Computed values

HSE gives a substitutional chromium impurity at the aluminum site in CuAu-ordered GaAlAs2 (P-4m2, tetragonal) (ordered compound, μ_i set to the pure elements) (remark: a hybrid suits this metal reservoir poorly; not checked against measurements) an energy of defect formation with the Fermi level at the gap centre of 1.77 eV, a ground-state defect charge for E_F − E_V = E_g/2 of -1 e, a formation energy at the VBM for charge state +1 of 1.64 eV, a formation energy at the VBM for charge state 0 of 1.87 eV, a formation energy at the VBM for charge state -1 of 2.70 eV and a formation energy at the VBM for charge state -2 of 4.51 eV.
r²SCAN gives a Ga atom (bonded to 4 O; 2.69 Å from the defect) at interstitial H (charge +1; as a hydroxyl; nearest metals Ga at 2.4 Å, In at 2.5 Å, Ga at 2.7 Å, Ga at 2.8 Å and In at 3.2 Å) in a-InGaZnO (In:Ga:Zn = 2:2:1) (remark: not checked against measurements; a learned potential made the glass; without the cell's charged background, about 0.2 eV higher per unit of positive charge; with the core hole its sign may differ) an initial-state Ga 1s binding energy relative to the average for gallium in the defect-free film of -0.23 eV and an initial-state ΔBE(Ga 1s) vs. the same atom without the defect of -0.03 eV.